Computed values

Calculations on a substitutional nitrogen dopant in elemental silicon (Si) (charge state +1, free-carrier scattering neglected, defect concentration 1 × 10²⁰ cm⁻³) with HSE06 (partly with r2SCAN force constants) + T-matrix and Boltzmann transport (remark: the same calculation in r2SCAN missed its lab check on dopants that give free carriers) yield a lattice thermal conductivity κ_L at 300 K in the mass-only approximation for defect scattering of 158 W m⁻¹ K⁻¹ and a lattice thermal conductivity at 300 K with defect scattering from force-constant changes only of 132 W m⁻¹ K⁻¹.